Computed values

We ran r2SCAN on Nb on Hf's site in a stack of amorphous HfO2 and amorphous SiO2 between TiN(001) electrodes with 1.7 more O per nm² (2.6 Å from the electrode's outer plane at interface 1 (with the amorphous HfO2), at a site bonded to 1 N + 6 O, 8.6×10¹³ per cm²) (remark: one site in one model; not checked against measurements) and found that its formation energy at the electrode's Fermi level (against bcc Nb and hcp Hf) is 2.88 eV.